Computed values

compound; system; method; remark; result
4H-SiC; defect pair of O at an interstitial site and O at an interstitial site, 4H polytype, charge +1, spin 1/2, about Cs symmetry, nucleus: C with 4 Si at 1.86 to 1.93 Å, 2.93 Å from the atom with the most spin; DD-PBE0 on HSE06 geometries; this charge is never the stable one; "isotropic ¹³C hyperfine coupling a 12.9 MHz; axial ¹³C hyperfine coupling b (A∥ = a + 2b) 2.52 MHz; net spin on the atom (in its Voronoi cell) 0.023 electrons"
gaseous ZnCl2(PH3); name: dichloro(phosphine)zinc; ωB97M-V//ωB97X-D3(BJ); -; "Zn 4s share of the extra electron's orbital in the fragmented anion 56 %; Cl 3p share of the extra electron's orbital in the fragmented anion 23 %; share of the extra electron's orbital in the fragmented anion that lies outside the free atoms' occupied shells 17 %; root-mean-square radius of the extra electron's orbital in the fragmented anion 2.1 Å"
electron-impact ion-pair formation from gas-phase NbF5(C2H4) producing NbF5⁻ and C2H4⁺; -; PBE0-D3(BJ)//ωB97X-D3(BJ); not checked against measurements; thermochemical threshold energy at 0 K 8.73 eV
elementary step Al(CH3)ClI* + * → Al(CH3)Cl* + I* on θ-CuAl2(001) with Al termination; -; RPBE//rev-vdW-DF2; this method puts whole depositions too far uphill; reaction energy (each species adsorbed separately) 0.07 eV